First-principles data

compound & space group & functional & calculated band gap [eV] \\
\hline
TiP₂S₆ & R3 & r²SCAN+rVV10 & 1.4 \\
ScTl₂NaF₆ & Fm3̄m & r²SCAN+rVV10 & 4.9 \\